Within DD-PBE0 on HSE06 geometries, N_Al in w-AlN (charge -1, spin 1/2, about Cs symmetry, nucleus: N with 4 Al at 1.80 to 2.22 Å, 2.7 Å from the atom with the most spin) is found to have a ¹⁴N Fermi contact hyperfine constant of 2.55 MHz, an axial part b of the ¹⁴N hyperfine interaction (A∥ = a_iso + 2b) of 1.46 MHz, an e²Qq/h (¹⁴N) of -0.44 MHz and a spin density integrated over the atom's Voronoi cell of 0.023 electrons.
Sb on N's site in wurtzite GaN (P63mc) (charge +2, spin 1, about C1 symmetry, nucleus: N with 4 Ga at 1.91 to 1.98 Å, 3.17 Å from the atom with the most spin) was studied in r²SCAN on HSE06 geometries (remark: the ground state is unsure; in a test radical the isotropic part was over 25% off the all-electron value), where its ¹⁴N Fermi contact hyperfine constant equals 6.90 MHz and its axial part b of the ¹⁴N hyperfine interaction (A∥ = a_iso + 2b) equals 2.57 MHz.
Within PBEsol on HSE06 geometries, Ta_Si in beta-Si3N4 (P63/m) (charge 0, spin 1/2, about Cs symmetry, nucleus: N with 3 Si at 1.74 to 1.76 Å, 3.16 Å from the atom with the most spin) is found to have a ¹⁴N Fermi contact hyperfine constant of 11.5 MHz, an axial part b of the ¹⁴N hyperfine interaction (A∥ = a_iso + 2b) of 0.91 MHz, an e²Qq/h (¹⁴N) of -2.08 MHz and a spin density integrated over the atom's Voronoi cell of 0.033 electrons.
Within DD-PBE0 on HSE06 geometries, Cu_Si in N2 O1 Si2 (Cmc21) (charge +1, spin 2, about C1 symmetry, nucleus: N with 2 Si at 1.76 Å and 1 Cu at 1.85 Å, 1.85 Å from the atom with the most spin) is found to have a ¹⁴N Fermi contact hyperfine constant of 13.7 MHz, an axial part b of the ¹⁴N hyperfine interaction (A∥ = a_iso + 2b) of 8.23 MHz, an e²Qq/h (¹⁴N) of 4.10 MHz and a spin density integrated over the atom's Voronoi cell of 0.861 electrons.
O_N in hexagonal BN (at the measured lattice, charge 0, spin 1/2, about Cs symmetry, nucleus: N with 3 B at 1.44 to 1.45 Å, 3.9 Å from the atom with the most spin, mean of 2 alike) was studied in HSE, where its ¹⁴N Fermi contact hyperfine constant equals 1.67 MHz, its axial part b of the ¹⁴N hyperfine interaction (A∥ = a_iso + 2b) equals 0.23 MHz, its e²Qq/h (¹⁴N) equals -0.06 MHz, its spin density integrated over the atom's Voronoi cell equals 0.005 electrons, its N_s↑ − N_s↓ in the atom's PAW sphere equals 0.001 electrons and its p-orbital spin population in the atom's PAW sphere equals 0.002 electrons.